Crystal & Space group & Method & Result \\
\hline
BaNd2In2O7 & P42/mnm & r²SCAN shifted to the HSE06 gap & n(0) 2.01; high-frequency dielectric constant 4.03; refractive index at 589 nm 2.05; Δn(λ → ∞) 0.015; optical birefringence at 589 nm 0.016; Abbe number 34 \\
CrTcO$_{4}$Cl & P-1 & r²SCAN+U shifted to the HSE06 gap & n(0) 2.39; high-frequency dielectric constant 5.73; refractive index at 589 nm 2.95; Δn(λ → ∞) 0.190; optical birefringence at 589 nm 0.852; photon energy hν at the 1 per micron onset of direct absorption 1.89 eV \\
RbNp(AsO$_{4}$)$_{2}$ & R-3 & r²SCAN shifted to the HSE06 gap & n(0) 1.75; high-frequency dielectric constant 3.07; refractive index at 589 nm 1.79; Δn(λ → ∞) 0.047; optical birefringence at 589 nm 0.049; Abbe number 28 \\
rhombohedral pyrochlore La$_{3}$Zn$_{2}$Sb$_{3}$O$_{14}$ & - & r²SCAN shifted to the HSE06 gap & n(0) 1.96; high-frequency dielectric constant 3.85; refractive index at 589 nm 2.00; Δn(λ → ∞) 0.024; optical birefringence at 589 nm 0.026; Abbe number 40 \\
C$_{24}$H$_{40}$FeN$_{2}$O$_{4}$ & P-1 & r²SCAN+rVV10 shifted to the HSE06 gap & n(0) 1.62; high-frequency dielectric constant 2.64; refractive index at 589 nm 1.64; Δn(λ → ∞) 0.033; optical birefringence at 589 nm 0.042; Abbe number 47 \\
Mg4B6O12Se & I-43m & r²SCAN shifted to the HSE06 gap & n(0) 1.70; high-frequency dielectric constant 2.89; refractive index at 589 nm 1.72; Abbe number 60; photon energy hν at the 1 per micron onset of direct absorption 6.84 eV; calculated E$_{onset}$ − E$_{g}$ 0.01 eV \\
LiPbP & R-3m & r²SCAN shifted to the HSE06 gap + spin-orbit coupling & n(0) 3.78; high-frequency dielectric constant 14.3; refractive index at 589 nm 4.31; Δn(λ → ∞) 0.110; optical birefringence at 589 nm 0.994; photon energy hν at the 1 per micron onset of direct absorption 0.70 eV \\
K$_{2}$BaCdP$_{2}$ & Pmc2$_{1}$ & r²SCAN+rVV10 shifted to the HSE06 gap & n(0) 2.80; high-frequency dielectric constant 7.85; refractive index at 589 nm 3.25; Δn(λ → ∞) 0.112; optical birefringence at 589 nm 0.304; photon energy hν at the 1 per micron onset of direct absorption 1.24 eV \\